First-principles data

| compound | space group | system | method | lowest optical phonon at the zone centre (negative if imaginary) [cm⁻¹] |
|---|---|---|---|---|
| Sn₂AsS | R3̄m | -3.6% uniaxial strain along [11-20] | r2SCAN | -50.96 |